DFT results

Task: estimate the r2SCAN result for PdCo2Sn4 in R-3m.
Answer: density of states within about 0.2 eV of the Fermi level 0.567 states/eV per atom

Q: What does r2SCAN give for CuGaGe in P4/nmm?
A: The density of states within about 0.2 eV of the Fermi level is 0.369 states/eV per atom, the Drude plasma energy (mean over directions) is 7.471 eV, the Drude plasma energy (in the basal plane) is 7.569 eV, the Drude plasma energy (along c) is 7.269 eV, the resistivity times mean free path, ρλ (mean over directions) is 9.525 10⁻¹⁶ Ω m² and the resistivity times mean free path, ρλ (in the basal plane) is 9.313 10⁻¹⁶ Ω m².